First-principles data

formula & case & method & charge on the Cr atom from Hirshfeld population analysis (HPA) [e] & Hirshfeld partial charge of each terminal O ligand at the Cr center [e] & Hirshfeld charge on each isopropoxo ligand [e] \\
\hline
gaseous CrO2(OiPr)2 & name: diisopropoxodioxochromium & ωB97X-D3(BJ) & 0.77 & -0.30 & -0.08 \\